## CH$_{2}$OH adsorbed on the Rh(211) surface with 1.7 preadsorbed acetylacetonate ligands per nm², 1.78 nm² cell, acac: acetylacetonate
rev-vdW-DF2 results
minimum adsorbate–surface C–Rh distance: 2.04 Å
minimum adsorbate–surface O–Rh distance: 2.26 Å
d_C–H of the adsorbed species: 1.10 Å
d_C–O of the adsorbed species: 1.44 Å
d_O–H of the adsorbed species: 0.99 Å